When Zr5Ge3O16 (P-4) is calculated with PBEsol, the total magnetic moment per atom is 0.0 Bohr magnetons per atom.